## La$_{2}$CoInSn [P4/mmm]
r²SCAN results
net moment: 0.00 μB per atom

## ZnRu$_{2}$O$_{6}$ [P321]
r²SCAN results
net moment: 0.00 μB per atom

## NbFeAl [P$\bar{6}$2m]
r²SCAN results
net moment: 0.00 μB per atom

## Mg$_{2}$MnTi$_{3}$S$_{8}$ [R$\bar{3}$m]
r²SCAN results
net moment: 0.50 μB per atom

## HfTa$_{2}$ [P6$_{3}$/mmc]
r²SCAN results
net moment: 0.00 μB per atom

## CsNiUS$_{3}$ [Cmcm]
r2SCAN+rVV10 results
net moment: 0.17 μB per atom

## NbS2 [P63mc]
r2SCAN+rVV10 results
net moment: 0.28 μB per atom

## ZrTi$_{2}$In$_{4}$ [I4/mmm]
r²SCAN results
net moment: 0.20 μB per atom